Computed values

We ran PET-OMAD-S (machine-learned potential) on Au5Sn (space group R32) (at 20 GPa) (remark: without LO-TO splitting) and found that its highest zone-center phonon frequency is 182 cm⁻¹.
When rhombohedral SnHfO3 (space group R-3c, no. 167) is calculated with PBEsol, the mean electron effective mass is 0.39 electron masses.
We ran MACE-MPA-0 (machine-learned potential) on hexagonal BaPt3Ni2 (space group P6/mmm, no. 191) and found that its elastic constant C44 is 60.26 GPa, its Poisson's ratio (Hill average) is 0.312, its longitudinal speed of sound in a polycrystal is 4.007 km/s, its transverse speed of sound in a polycrystal is 2.093 km/s and its elastic Debye temperature is 265.8 K.
We ran r²SCAN+rVV10 on RuRhCdSn (space group F-43m) and found that its volume is 16.2 Å³ per atom.
When Ta3Ni (space group Pm-3n) (on the lattice of Ta3Pd) is calculated with EAM (force field) (remark: without LO-TO splitting), the highest zone-center phonon frequency is 203 cm⁻¹.
We ran r²SCAN on monoclinic SbTe3Se2 (space group Pm, no. 6) and found that its volume is 30.7 Å³ per atom.
When cubic Zr2CrAu (space group Fm-3m, no. 225) (on the lattice of Zr2MoAu) is calculated with WC, the net magnetic moment is 0.25 μB per atom.
We ran r²SCAN on monoclinic ordered Cd0.75Hg0.25S0.75Se0.25 (space group Pm, no. 6) and found that its formation energy is -0.67 eV per atom.
When monoclinic Cu4SnPbTe6 (space group Cm, no. 8) is calculated with HSEsol+SOC, the density of states within about 0.4 eV of the Fermi level is 0.136 states/eV per atom.
When KRbAl2Te4 (space group P2/m) is calculated with PBEsol, the mean electron effective mass is 0.66 electron masses.
When monoclinic ordered Sc2Se1.5S0.5Te (space group C2, no. 5) is calculated with r²SCAN+D3(BJ), the mean electronic relative permittivity is 9.359 and the long-wavelength refractive index (mean over directions) is 3.059.
We ran vdW-DF-cx on Li2ZnBr3Cl (space group Cm) and found that its energy of mixing from Li2ZnBr4 and Li2ZnCl4 in the P-42m structure is 1.702 meV/atom.
We ran PBEsol on trigonal Cu2Ga2Al (space group P-3m1, no. 164) (remark: without LO-TO splitting) and found that its highest zone-center phonon frequency is 310 cm⁻¹.
When orthorhombic Pt3GeSi2 (space group C222, no. 21) is calculated with HSE06 (remark: doubtful), the calculated band gap is 0.00 eV.
We ran optB88-vdW on orthorhombic Ge2SiN4 (space group Imma, no. 74) and found that its calculated band gap is 2.48 eV.
When tetragonal lanthanum orthovanadate (+3% uniaxial strain along [001]) is calculated with PBEsol+U, the calculated smallest direct gap is 3.055 eV.
When trigonal TlMgGaCl6 (space group P312, no. 149) is calculated with HSE06, the volume is 28.4 Å³ per atom.
When C54 titanium disilicide is calculated with optPBE-vdW, the density of states within about 0.2 eV of the Fermi level is 0.382 states/eV per atom.
We ran PET-OMAD-S (machine-learned potential) on Sr3As2 (space group P-3m1) and found that its shear modulus (Hill average) is 15.20 GPa, its Young's modulus (Hill average) is 39.48 GPa, its elastic constant C11 is 64.74 GPa, its elastic constant C12 is 28.24 GPa, its elastic constant C13 is 29.48 GPa and its elastic constant C33 is 28.35 GPa.
We ran r²SCAN on monoclinic K2CaZnSTe2 (space group Cm, no. 8) and found that its mean electron effective mass is 0.29 electron masses.
We ran PBEsol on orthorhombic NiAgAl (space group Cmcm, no. 63) and found that its density is 7.777 g/cm³, its mean distance to the nearest neighbour is 2.509 Å, its lattice constant a is 2.826 Å, its lattice constant b is 14.15 Å, its lattice constant c is 4.133 Å and its mean distance from the Ag site to its 14 nearest neighbours is 2.960 Å.
When rhombohedral CrSnS2 (space group R-3m, no. 166) is calculated with AM05 (remark: not the ground state), the net magnetic moment is 0.71 μB per atom.
When Ag4TiTe4 (space group I-42m) is calculated with PBEsol (remark: without LO-TO splitting), the highest zone-center phonon frequency is 245 cm⁻¹.
When orthorhombic In3PAsSb (space group C222, no. 21) is calculated with PBEsol, the elastic Debye temperature is 232.5 K.